DFT results

Task: estimate the GGA-PBEsol result for a lone Sn adatom on stepped Pt(111) at the B step (triangular microfacet).
Answer: first-neighbor distance to Pt at the foot of the step 2.69 Å, Bader charge at the foot of the step 0.80 e and magnitude of the Hirshfeld-partitioned spin moment at the step foot 0.00 μB